Simulation summary

## trigonal HfPtS4 (P-3m1), +2% biaxial strain parallel to (0001)
LDA results
computed smallest direct gap: 0.963 eV

## cubic Sn3InN (Pm-3m)
mTASK results
DOS within ~0.2 eV of EF: 0.419 states/eV per atom

## L21 Fe2GaV, -2.25% biaxial strain parallel to (001)
r2SCAN results
remark: doubtful
total energy per atom referenced to zero strain: 17.22 meV per atom

## orthorhombic Na3VS2Se2 (Cmm2)
PET-MAD-S 1.6 (machine-learned potential) results
bulk elastic modulus: 10 GPa